Bi4Rh (1 1 0) [P4/nbm, No. 125], slab thickness = 6.6 Å / hybrid DFT (HSE06) / vacuum work function: 4.05 eV
K2NiF4-type ZrBa2O4, Sr_{Zr}, 1/5 substitution / r2SCAN+rVV10 / ΔE_sub: 8.56 eV
CaMgNiGe2 [I-4m2], Sr substituting for Ca, 1 in 5 / WC (remark: doubtful: it includes the strain energy of another functional's geometry) / ΔE_sub: 0.02 eV
Al7AuSr2 [P4mm, No. 99] / DFT (r2SCAN) / density of states N(E) averaged over approximately E_F ± 0.4 eV: 0.284 states/eV per atom
Ti4SbN2S [P-6m2, No. 187], C_{i} (q = 0), pure-element reservoirs, 32-atom supercell / DFT (PBEsol) / E_form: 3.39 eV
Y2Ni4Ge3Si [P-4m2] / DFT (r2SCAN) / density of states N(E) averaged over approximately E_F ± 0.4 eV: 0.517 states/eV per atom
RuGeSi (1 0 0) [P4/nmm, No. 129], slab thickness = 10.2 Å / MS2 / density of states N(E) averaged over approximately E_F ± 0.2 eV: 0.344 states/eV per atom
Pd2GdO4 [I4_1/a, No. 88], B_{i} (q = 0), pure-element reservoirs, 28-atom supercell / DFT (PBEsol) / E_form: -1.66 eV
RhTeS2 [R-3m, No. 166] / DFT (PBEsol) / average volume per atom: 20.6 Å^3/atom
TaNb2Ru5 [Pbam], W substituting for Ta, 1 in 4 / hybrid DFT (HSE06) (remark: doubtful: it includes the strain energy of another functional's geometry) / ΔE_sub: 1.16 eV
HfZr2PtTe8 [P3m1], neutral Zr vacancy (site 1 of 2), 36-atom cell, from the pure elements / SOGGA (remark: doubtful: it includes the strain energy of another functional's geometry) / E_form: 4.53 eV
Au3RbSi [R3, No. 146], Pb_{Si}, 1/7 substitution / MS0 / calculated ε(lowest unoccupied) − ε(highest occupied): 0.117 eV